Calculated properties

crystal, space group, case, theory, remark, work function [eV]
VGe(001) slab, P2_13, thickness t = 4.8 Å, PBEsol, -, 4.21
Co2Pt2NiAl, P4mm, "(110) surface, 5.7 Å film", LDA, -, 5.10
MgMo2Si2, P4/mbm, "(100) surface, 9.9 Å film", rev-vdW-DF2, -, 4.24
Ti6CO2, Pnnm, "(001) surface, 4.4 Å film", HSE06, -, 3.29
Ti4TaAl5, P2/m, "(110) surface, 10.3 Å film", r2SCAN+SOC, -, 3.79
ordered HfSb0.5As0.25P0.25(11-20) slab, P-3m1, thickness t = 9.5 Å, optB88-vdW, -, 4.27
NiSn4(100) slab, P4/nbm, thickness t = 6.3 Å, HSE06, doubtful, 4.31
KRuPb2O6(010) slab, P2_1/c, thickness t = 12.5 Å, PBEsol, -, 4.96